Calculated properties

Within r2SCAN on HSE06 geometries, a substitutional Au atom adjacent to a substitutional Ge atom in Si (charge 0, spin 3/2, about C3v symmetry, nucleus: Ge with 3 Si at 2.38 Å and 1 Au at 2.52 Å, part of the defect, 2.52 Å from the atom with the most spin) (remark: the ground state is unsure; the isotropic part lacks core polarization) is found to have a ⁷³Ge isotropic HF parameter a of -14.6 MHz and a ⁷³Ge axial hyperfine parameter b (defined by A∥ = a + 2b) of -4.87 MHz.
Within DD-PBE0 on HSE06 geometries, Y incorporated on the Ge sublattice in rutile GeO2 (charge 0, spin 1/2, about Cs symmetry, nucleus: Ge with 6 O at 1.83 to 1.96 Å, 1.96 Å from the atom with the most spin) (remark: the isotropic part lacks core polarization) is found to have a ⁷³Ge isotropic HF parameter a of 6.49 MHz and a ⁷³Ge axial hyperfine parameter b (defined by A∥ = a + 2b) of 0.17 MHz.
Within r2SCAN on HSE06 geometries, Mn on Ge's site in diamond-cubic Ge (Fd-3m) (at the measured lattice, charge -2, spin 5/2, about Td symmetry, nucleus: Ge with 4 Ge at 2.44 to 2.45 Å, 6.19 Å from the atom with the most spin, mean of 12 alike) (remark: the isotropic part lacks core polarization) is found to have a ⁷³Ge isotropic HF parameter a of -1.95 MHz and a ⁷³Ge axial hyperfine parameter b (defined by A∥ = a + 2b) of -0.11 MHz.
Ge on Zr's site next to Nb on Zr's site in monoclinic ZrO2 (P21/c) (charge 0, spin 1/2, about C1 symmetry, nucleus: Ge with 3 O at 1.84 to 1.86 Å, part of the defect and with the most spin) was studied in PBEsol on HSE06 geometries (remark: this charge is never the stable one; the isotropic part lacks core polarization), where its ⁷³Ge isotropic HF parameter a equals -925 MHz and its ⁷³Ge axial hyperfine parameter b (defined by A∥ = a + 2b) equals -12.8 MHz.
Interstitial Mn in zinc-blende SiGe (F-43m) (an ordered alloy, charge +1, spin 2, about C3v symmetry, nucleus: Ge with 4 Si at 2.40 to 2.46 Å and 1 Mn at 2.81 Å, 2.81 Å from the atom with the most spin, mean of 3 alike) was studied in PBEsol on HSE06 geometries (remark: the isotropic part lacks core polarization), where its ⁷³Ge isotropic HF parameter a equals -2.16 MHz and its ⁷³Ge axial hyperfine parameter b (defined by A∥ = a + 2b) equals -0.79 MHz.
Within DD-PBE0 on HSE06 geometries, Ge incorporated on the Al sublattice adjacent to Ti incorporated on the Al sublattice in AlN (charge +1, spin 1/2, about Cs symmetry, nucleus: Ge with 4 N at 1.86 to 1.89 Å, part of the defect, 3.24 Å from the atom with the most spin) (remark: the isotropic part lacks core polarization) is found to have a ⁷³Ge isotropic HF parameter a of -19.4 MHz and a ⁷³Ge axial hyperfine parameter b (defined by A∥ = a + 2b) of -0.79 MHz.